Computed values

crystal, symmetry, case, functional, remark, result
Co5Ge3, P63/mcm, "Al substituting for Ge, 1 in 12", GGA-PBEsol, -, substitution energy E_sub -0.32 eV
tetragonal AlHfPd₅, P4/mmm, "Ti_Hf defect, Ti doping level: 25%", HSE, -, electronic density of states near the Fermi level (within about 0.4 eV) 0.152 states/eV per atom
tetragonal PbSSe₂Sn₃Te, I4/mmm, -, GGA-PBEsol, -, calculated E_gap 0.00 eV
(001)-oriented orthorhombic Al₅NbRu₆ surface, Immm, d_slab = 12.7 Å, HSE, -, calculated E_gap 0.00 eV
(010)-oriented monoclinic In₃S₆Sb surface, P2₁/m, d_slab = 3.8 Å, HSE, -, ionization potential 6.77 eV
YbHg, Pm-3m, "Sc substituting for Yb, 1 in 16", r²SCAN, "doubtful: the average over energy may be far from the value at the Fermi level itself, and can even change the other way", electronic density of states near the Fermi level (within about 0.4 eV) 4.805 states/eV per atom
TiSn3S6Se2, P-3m1, "neutral S interstitial, 36-atom cell, from the pure elements", r2SCAN+D3(BJ), -, E_f 1.51 eV
AcZnAsO, P4/nmm, -, HSEsol, -, calculated E_gap 1.09 eV
Cu2GeSSe2, Cm, "Sb substituting for Ge, 1 in 5", r²SCAN, -, electronic density of states near the Fermi level (within about 0.4 eV) 0.293 states/eV per atom
(110)-oriented tetragonal Co₃Ga₂ surface, P4/mmm, d_slab = 4.0 Å, HSE03, -, calculated E_gap 0.00 eV
monoclinic ordered CaSn₀.₅Ge₀.₅Te₂, P2/m, "Ga_Sn defect, on 1 of 4 sublattice sites", HSE, "doubtful: a missing or small moment may come from starting with too little spin, or none", calculated widest band gap in the vicinity of the Fermi level 1.273 eV; calculated HOMO-LUMO energy gap ΔE_HL 0.000 eV
(100)-oriented matlockite-type BaFI surface, -, d_slab = 11.5 Å, HSE, -, ionization potential 5.81 eV